| Formula | Symmetry | Method | Atomic volume [Å³/atom] |
|---|---|---|---|
| CaScCu$_2$Pb$_2$ | P$\bar{3}$m1, #164 | r2SCAN+SOC | 22.0 |
| HfRhPt | Imm2 | AM05 | 16.0 |